Na2YAsO4 [P2/m, No. 10] by SCAN+rVV10 -> theoretical E_g 1.66 eV
Hf3ZrO8 [P-4m2], -1% biaxial strain in the (110) plane by GW (G0W0 from PBE) -> theoretical E_g 6.00 eV